DFT results

At the RPBE level, LaRu2ZnP [P4/nmm] (remark: −0.67 eV on another face) shows a RPBE-calculated nitrogen adsorption energy ΔE_N* of -0.16 eV. According to DFT-r2SCAN, LaCuGeN [P4/nmm] has a magnetic moment per atom of 0.00 μB/atom. According to DFT-r2SCAN, Ba11Ir4O24 [I4_1/a] has a mass density of 7.02 g/cm3, a signed distance to the hull of all other phases (positive above) of -23 meV atom⁻¹ and a cohesive energy of the solid of 5.23 eV/atom. According to DFT-r2SCAN, Sc8Hf6N9 [R3m] has a magnetic moment per atom of 0.00 μB/atom. According to the study of adsorption in HSE06 (starting from r2SCAN's structures), the (010) surface of Sr4Ni3O10 [P21/c] has a HSE06 ΔE_ads(H) of -3.08 eV. At the DFT-HSE06 level, BeAl2O4 [Fd-3m] shows a calculated min. direct gap of 8.64 eV. Measurements on BeAl2O4 (Pnma) find a band gap of 9.0 eV (approximate value). At the r2SCAN+rVV10 level, the (101) face of Y2BeTe4 [Pnma] shows an E_vac − E_VBM of 5.47 eV. At the DFT-r2SCAN level, the (102) face of Cs2CuPdI5 [P4/mmm] (remark: perhaps lowered by a distortion) shows an E_surf of 0.08 J/m^2.